DFT results

Task: estimate the r2SCAN+U result for monoclinic nickel pyrovanadate in C2/m.
Answer: mean Ni Bader volume 9.5 Å^3, mean V Bader volume 6.9 Å^3 and mean O Bader volume 13.9 Å^3

Q: What does r2SCAN+U give for monoclinic Ca₆Co₅O₁₅ in C2?
A: The Weiss constant θ is -19 K.

Task: estimate the r2SCAN result for Hf4AlGeC2 in P-6m2.
Answer: shear elastic modulus 111 GPa, Young's modulus 268 GPa, negative ratio of transverse to axial strain 0.21, density ρ 10.7 g/cm³, bulk modulus B 154 GPa and universal elastic anisotropy index 0.02

Task: estimate the r2SCAN+U result for tetragonal Na₂LiCoF₆ in I4/m.
Answer: hole effective mass mh* in the (001) plane 4.5 mₑ and hole effective mass along [001] 28 mₑ

Task: estimate the r2SCAN+U result for NaLi2CoF6 in P1.
Answer: formation energy from the elements -2.75 eV per atom

Task: estimate the r2SCAN result for tetragonal NbPd₅As in P4/mmm.
Answer: 11 component of the elastic stiffness tensor in Voigt notation 215 GPa, 12 component of the elastic stiffness tensor in Voigt notation 161 GPa, 13 component of the elastic stiffness tensor in Voigt notation 150 GPa, 33 component of the elastic stiffness tensor in Voigt notation 201 GPa, 44 component of the elastic stiffness tensor in Voigt notation 56.9 GPa and 66 component of the elastic stiffness tensor in Voigt notation 71.9 GPa

Q: What does r2SCAN give for Cs3AgSi4 in Pmmn?
A: The electron band mass is 0.65 mₑ.

Task: estimate the r2SCAN result for CaPtIn5 in P4/mmm.
Answer: hyperbolic bandwidth 0.00 eV and mean imaginary dielectric constant ε₂ due to interband transitions at wavelengths of 800 to 2500 nm 45

Task: estimate the r2SCAN result for the Mössbauer signal from 193Ir nuclei in monoclinic Co₇Ni₂Ir in C2/m.
Answer: iridium isomer shift referenced to metallic iridium 0.97 mm/s

Task: estimate the r2SCAN result for tetragonal Y₂TaNbGe₂ in P4̄m2.
Answer: 11 component of the elastic stiffness tensor in Voigt notation 165 GPa, 12 component of the elastic stiffness tensor in Voigt notation 123 GPa, 13 component of the elastic stiffness tensor in Voigt notation 56.6 GPa, 33 component of the elastic stiffness tensor in Voigt notation 188 GPa, 44 component of the elastic stiffness tensor in Voigt notation 70.0 GPa and 66 component of the elastic stiffness tensor in Voigt notation 113 GPa

Q: What does r2SCAN give for monoclinic TaVGe₄ in C2/m?
A: The tantalum 5d density of states at the Fermi energy per eV per tantalum atom is 0.52, the vanadium 3d density of states at the Fermi energy per eV per vanadium atom is 0.88, the germanium 4s density of states at the Fermi energy per eV per germanium atom is 0.018 and the germanium 4p density of states at the Fermi energy per eV per germanium atom is 0.11.

Task: estimate the r2SCAN result for rhombohedral Tl₆PuO₁₂ in R3̄.
Answer: worst-axis resistivity scaling figure of merit ρ0 × λ 84.7 ×10⁻¹⁶ Ω m² and current spin polarisation P -8 %